Computed values

Task: estimate the MACE-MPA-0 (machine-learned potential) result for orthorhombic CuO3PbSr (Imm2).
Answer: softest optical mode frequency at q = 0 (negative if unstable) -77.12 cm⁻¹

Task: estimate the DFT (PBEsol) result for rhombohedral In5P4Sb (R3m).
Answer: softest optical mode frequency at q = 0 (negative if unstable) 27.16 cm⁻¹

Q: What does DFT (PBEsol) give for tetragonal As3K5Sr2 (I4/mmm)?
A: The softest optical mode frequency at q = 0 (negative if unstable) is 38.29 cm⁻¹.

Task: estimate the DFT (PBEsol) result for tetragonal Fe5Ni4Pt (P4/mmm).
Answer: softest optical mode frequency at q = 0 (negative if unstable) 60.17 cm⁻¹

Q: What does PET-OMat-S (machine-learned potential) give for rhombohedral MgS5Zn4 (R3m)?
A: The softest optical mode frequency at q = 0 (negative if unstable) is 45.46 cm⁻¹.

Task: estimate the PET-MAD-S 1.6+D3(BJ) (machine-learned potential) result for monoclinic Cl3Li2Mo6P3 (Pm).
Answer: softest optical mode frequency at q = 0 (negative if unstable) 64.12 cm⁻¹

Task: estimate the DFT (PBE) result for rhombohedral BiRh2SbZr2 (R3m).
Answer: softest optical mode frequency at q = 0 (negative if unstable) 88.93 cm⁻¹

Task: estimate the PET-OMAD-S (machine-learned potential) result for orthorhombic HfPtSi2 (Pmn2_1).
Answer: softest optical mode frequency at q = 0 (negative if unstable) 87.94 cm⁻¹

Q: What does SevenNet-0+D3(BJ) (machine-learned potential) give for trigonal HfPt2S6 (P-31m) (remark: doubtful: it relaxed to a cell whose proportions differ from the given one's by over 8%)?
A: The softest optical mode frequency at q = 0 (negative if unstable) is 37.12 cm⁻¹.

Task: estimate the DFT (PBE) result for monoclinic As2STe2 (C2/m).
Answer: softest optical mode frequency at q = 0 (negative if unstable) -121.9 cm⁻¹

Q: What does PET-OMat-S (machine-learned potential) give for orthorhombic AsNbPTa (Imm2)?
A: The softest optical mode frequency at q = 0 (negative if unstable) is 151.4 cm⁻¹.

Q: What does MACE-MPA-0 (machine-learned potential) give for monoclinic Mg4O7Zn3 (C2/m)?
A: The softest optical mode frequency at q = 0 (negative if unstable) is 128.1 cm⁻¹.

Q: What does PET-OMat-S+D3(BJ) (machine-learned potential) give for monoclinic Bi4GeSnTe8 (Cm)?
A: The softest optical mode frequency at q = 0 (negative if unstable) is 25.31 cm⁻¹.

Q: What does PET-OMat-S (machine-learned potential) give for Fe3CoPdNi (Cm)?
A: The softest optical mode frequency at q = 0 (negative if unstable) is 119.6 cm⁻¹.

Task: estimate the PET-OMat-S (machine-learned potential) result for Ru2GeSi (P21).
Answer: softest optical mode frequency at q = 0 (negative if unstable) 122.9 cm⁻¹

Task: estimate the DFT (PBE) result for trigonal AuCuSn2 (P-3m1).
Answer: softest optical mode frequency at q = 0 (negative if unstable) 75.91 cm⁻¹

Task: estimate the PET-MAD-S 1.6+D3(BJ) (machine-learned potential) result for trigonal As2Ga2InSb (P3m1).
Answer: softest optical mode frequency at q = 0 (negative if unstable) 38.04 cm⁻¹

Q: What does DFT (PBE) give for trigonal Al3NiPt (P3m1)?
A: The softest optical mode frequency at q = 0 (negative if unstable) is 140.9 cm⁻¹.

Task: estimate the Stillinger-Weber (force field) result for orthorhombic Hg4Te5Zn (Imm2).
Answer: softest optical mode frequency at q = 0 (negative if unstable) 32.70 cm⁻¹

Q: What does PBE+D3(BJ) give for monoclinic PtS2Se2Sn (C2/m)?
A: The softest optical mode frequency at q = 0 (negative if unstable) is 80.58 cm⁻¹.

Q: What does MACE-MPA-0+D3(BJ) (machine-learned potential) give for monoclinic CdI4Pb (P2/m)?
A: The softest optical mode frequency at q = 0 (negative if unstable) is 32.92 cm⁻¹.

Q: What does PET-OMat-S (machine-learned potential) give for orthorhombic NbSi8TaW2 (Cmm2)?
A: The softest optical mode frequency at q = 0 (negative if unstable) is 97.87 cm⁻¹.

Q: What does PET-MAD-S 1.6+D3(BJ) (machine-learned potential) give for Sb2SeTe2 (C2/m)?
A: The softest optical mode frequency at q = 0 (negative if unstable) is 38.95 cm⁻¹.

Task: estimate the DFT (PBEsol) result for trigonal C2NNbZr2 (P-3m1).
Answer: softest optical mode frequency at q = 0 (negative if unstable) 144.8 cm⁻¹

Q: What does DFT (PBE) give for rhombohedral AlO3Sc (R3c)?
A: The softest optical mode frequency at q = 0 (negative if unstable) is 227.6 cm⁻¹.

Task: estimate the PET-OMAD-S (machine-learned potential) result for AlSnN2Br (I-4m2).
Answer: softest optical mode frequency at q = 0 (negative if unstable) 85.03 cm⁻¹

Q: What does DFT (r2SCAN) give for tetragonal InN5Sc3Y (I4mm)?
A: The softest optical mode frequency at q = 0 (negative if unstable) is 103.5 cm⁻¹.

Q: What does DFT (PBE) give for monoclinic CdMgTe4Zn2 (Cm)?
A: The softest optical mode frequency at q = 0 (negative if unstable) is 35.22 cm⁻¹.

Q: What does MEAM (force field) give for rhombohedral CoCu3 (R-3m)?
A: The softest optical mode frequency at q = 0 (negative if unstable) is 78.67 cm⁻¹.

Task: estimate the PET-OMAD-S (machine-learned potential) result for hexagonal C2GaV (P6_3mc).
Answer: softest optical mode frequency at q = 0 (negative if unstable) 83.81 cm⁻¹

Task: estimate the DFT (PBE) result for tetragonal AlMnNiPd (P4mm).
Answer: softest optical mode frequency at q = 0 (negative if unstable) 128.5 cm⁻¹

Task: estimate the DFT (PBE) result for tetragonal BiO8Si2Ta (I-4m2).
Answer: softest optical mode frequency at q = 0 (negative if unstable) 105.4 cm⁻¹